With DFT (r2SCAN), we obtain for Al6As5Sb [C222, orthorhombic] (remark: doubtful) an electron band mass of 0.25 m_0.
Calculations on Na2TlBiBr6 [R3] with DFT (PBEsol) (remark: doubtful) yield an electron band mass of 1.03 m_0.
With MS0, we obtain for MgPbF6 [Fm-3m, cubic] an electron band mass of 0.62 m_0.
With DFT-LDA, we obtain for LiNbOsPb [F-43m, cubic] an electron band mass of 0.40 m_0.
Calculations on Ba2CaMgZn2Se6 [C2/m, monoclinic] with DFT-LDA yield an electron band mass of 0.38 m_0.
With HLE17, we obtain for KInW2O8 [P-3m1] (remark: doubtful) an electron band mass of 3.29 m_0.
With DFT (PBEsol), we obtain for K2SeSO5 [P1, triclinic] (remark: doubtful) an electron band mass of 3.81 m_0.
Calculations on Sc2TaNbO8 [C2, monoclinic] with DFT (r2SCAN) yield an electron band mass of 2.35 m_0.
Calculations on RbCaSbI6 [P312, trigonal] with DFT (PBEsol) yield an electron band mass of 0.97 m_0.
Calculations on TeSe3O [P1, triclinic] with DFT (r2SCAN) yield an electron band mass of 1.10 m_0.
Calculations on RbScGeBr6 [P312, trigonal] with DFT-LDA (remark: doubtful) yield an electron band mass of 8.60 m_0.
Calculations on RbVI3 [P63/mmc] with DFT (r2SCAN) (remark: not the ground state) yield an electron band mass of 1.94 m_0.
With DFT (r2SCAN), we obtain for Tl2In3P3S3 [Pm, monoclinic] an electron band mass of 0.11 m_0.
With DFT-LDA, we obtain for K4SiGeP4 [I222, orthorhombic] an electron band mass of 0.91 m_0.
With r²SCAN+D4, we obtain for InSiS3 [P-31m, trigonal] an electron band mass of 0.23 m_0.
With HLE16, we obtain for BaPb2O3 [Imma, orthorhombic] an electron band mass of 1.12 m_0.